Simulation summary

Within DD-PBE0 on HSE06 geometries, Nb on Hf's site next to Y on Hf's site in monoclinic HfO2 [P21/c] (charge -1, spin 1/2, about C1 symmetry, nucleus: Hf with 7 O at 2.06 to 2.25 Å, 3.44 Å from the atom with the most spin) is found to have a net spin on the atom (in its Voronoi cell) of 0.004 electrons.